Simulation summary

Task: estimate the r2SCAN + T-matrix and Boltzmann transport result for tantalum replacing indium in wurtzite indium mononitride in P63mc, #186 (+2 charge state, 1 × 10²⁰ defects per cm³, excluding scattering by free carriers, isotropic average) (remark: this method missed its lab check on dopants that give free carriers).
Answer: lattice thermal conductivity at 300 K (with only the defect's mass change) 82.5 W/(m K)

Task: estimate the HSE06 result for an interstitial N2 molecule in amorphous In-Zn oxide (In:Zn = 1:2) (remark: a learned potential made the glass; not checked against measurements; a lower hop is often missed; one hop doesn't show how mobile it is).
Answer: standard deviation over sites beside voids of the lowest single-hop barrier (charge 0, N2 moves to another place) 0.74 eV

Task: estimate the HSE06 (partly with r2SCAN force constants) + T-matrix result for bismuth replacing aluminum in sapphire (aluminum(III) oxide) (defect charge of +2) (remark: not checked against measurements; the defect's scattering is probably a little low; a charged defect's resonance can depend on the cell's size).
Answer: lowest resonant phonon-scattering frequency (sharp or broad, from the scattering phase shifts) 3.6 THz

Q: What does HISS give for zinc substituting for hafnium near the interface of amorphous HfO2 on amorphous InGaZn4O7 (1.1 Å from interface 2 in a-HfO2, coordinated by 6 O) (remark: one site in one model; a metastable level in HSE06; involves a charge at which the stack's own anions bond to each other; the same calculation in HSE06 missed its lab check)?
A: The transition level above valence band of amorphous InGaZn4O7 (0/-1) is 1.95 eV.